[rev-vdW-DF2] Q³ α-cristobalite SiO2(101) surface (4.9 SiOH nm⁻²), band of the Si-O stretch of O bonded to B and Si (mixed with the bend of OH bonded to Si; motion of the slab's own bonds; one mode per cell) at the reacting site after the step O-H* + BCl3 → O-BCl2* + HCl, 1.6 nm² cell (remark: the product may have lower forms): avg. bond length (stretching bonds) = 1.652 angstrom
[DFT-PBEsol] otherwise H-terminated Si(001)-2×1, band of the antisymmetric Ge-H stretch of GeH3 bonded to Si (mixed with the antisymmetric Ge-H stretch of GeH3 bonded to Ge; 2 modes per cell) at the reacting site after the step Ge2H6(g) → GeH3* + GeH3* (at the two atoms of one dimer (bare Si and bare Ge)), 2.4 nm² cell (remark: the product may have lower forms): avg. bond length (stretching bonds) = 1.537 angstrom
[r²SCAN+rVV10] OH-terminated α-Al2O3(0001) with 15.3 bridging OH nm⁻², band of the O-H stretch of hydrogen-bonded OH bonded to two Al (the higher in wavenumber of 2 such; one mode per cell) at the reacting site before the step O-SiMe3* + ZnEt2 → O-ZnEt* + SiMe3Et (earlier: SiMe3(NMe2) binds at O-H and loses NMe2 as HNMe2), 1.4 nm² cell: avg. bond length (stretching bonds) = 0.956 angstrom, bond-projected interatomic force constant in Cartesian coordinates = 50.2 eV/Å², hydrogen-to-carbon distance in the hydrogen bond = 2.00 angstrom
[r²SCAN+rVV10] bare monoclinic HfO2(-111), band of the symmetric C-H stretch of CH3 bonded to Si (the lower in wavenumber of 2 such; one mode per cell) at the reacting site after the step SiMe2(NMe2)2 → SiMe2(NMe2)* + NMe2*, 1.3 nm² cell (remark: the product may have lower forms): avg. bond length (stretching bonds) = 1.099 angstrom, bond-projected interatomic force constant in Cartesian coordinates = 29.0 eV/Å²
[rev-vdW-DF2] β-Si3N4(0001) with 6.0 NH2 and 6.0 NH per nm², band of the free N-H stretch of hydrogen-bonded NH2 bonded to Hf and Si (one mode per cell) at the reacting site after the step N-HfCl2(NH2)* + NH3 → N-HfCl(NH2)2* + HCl (earlier: HfCl4 binds at N-H and loses Cl as HCl, then NH3 replaces the grafted group's Cl with NH2, releasing HCl), 1.5 nm² cell (remark: the product may have lower forms): avg. bond length (stretching bonds) = 1.029 angstrom
[rev-vdW-DF2] hydroxylated wurtzite ZnO(0001), with 5.6 bridging OH per nm², band of the Zn-O stretch of OH bonded to Hf and Zn (mixed with the Zn-O stretch of O bonded to Hf and Zn; one mode per cell) at the reacting site after the step O-H* + HfCl4 → O-HfCl3* + HCl, 1.1 nm² cell (remark: the slab has an unscreened polarization field; the product may have lower forms): avg. bond length (stretching bonds) = 1.982 angstrom
[r²SCAN+rVV10] Ir(111) with a (2×2) O adlayer at quarter-monolayer coverage in fcc hollows, band of the C-C stretch of CH bonded to two C and Ru (mixed with the bend of CH bonded to two C and Ru; the 4th highest in wavenumber of 4 such; one mode per cell) at the reacting site after the step Ru(EtCp)2 → C14H17Ru* + H* (Ru(EtCp)2 dissociates at a C-H bond of an ethyl's CH3), 1.0 nm² cell (remark: the product may have lower forms): avg. bond length (stretching bonds) = 1.429 angstrom, bond-projected interatomic force constant in Cartesian coordinates = 28.0 eV/Å², relative contribution of the named vibration to the band = 23 %
[rev-vdW-DF2] otherwise H-terminated Ge(001)-2×1, band of the antisymmetric Ge-H stretch of GeH3 bonded to Ge (4 modes per cell) at the reacting site after the step Ge2H6(g) → GeH3* + GeH3* (at the two atoms of one dimer (bare Ge and bare Ge)), 2.6 nm² cell (remark: the product may have lower forms): avg. bond length (stretching bonds) = 1.542 angstrom
[r²SCAN+rVV10] bare TiN(100), band of the antisymmetric Ti-N stretch of N bonded to Hf and five Ti (one mode per cell) at the reacting site after the step HfCl4 → HfCl3* + Cl*, 1.2 nm² cell (remark: the product may have lower forms): avg. bond length (stretching bonds) = 2.222 angstrom, bond-projected interatomic force constant in Cartesian coordinates = 2.2 eV/Å²
[DFT-PBEsol] amorphous InGaZnO4 with 6.9 OH per nm², band of the antisymmetric Mo-O stretch of O bonded to Ga and Mo (mixed with the Ga-O stretch of O bonded to Ga and Mo; one mode per cell) at the reacting site after the step O-H* + O-MoO2Cl* → (O)2MoO2* + HCl (earlier: MoO2Cl2 binds at O-H and loses Cl as HCl), 1.2 nm² cell (remark: one small patch, and a learned potential made the glass; the product may have lower forms): avg. bond length (stretching bonds) = 1.848 angstrom
[rev-vdW-DF2] Mo(110) with 0.5 ML O in threefold hollows, (2×1), band of the antisymmetric N-H stretch of NH2 bonded to Mo and N (one mode per cell) at the reacting site after the step N2H4 → NHNH2* + H* (N2H4 dissociates at a bond to H), 1.1 nm² cell (remark: the product may have lower forms): avg. bond length (stretching bonds) = 1.032 angstrom
[r²SCAN+rVV10] clean Al(111), band of the C-C stretch of CH bonded to two C (mixed with the bend of CH bonded to two C; the 3rd highest in wavenumber of 4 such; one mode per cell) at the reacting site after the step RuCp2 → Ru(C5H5)* + C5H5*, 1.1 nm² cell (remark: the product may have lower forms): avg. bond length (stretching bonds) = 1.417 angstrom, bond-projected interatomic force constant in Cartesian coordinates = 28.1 eV/Å², relative contribution of the named vibration to the band = 77 %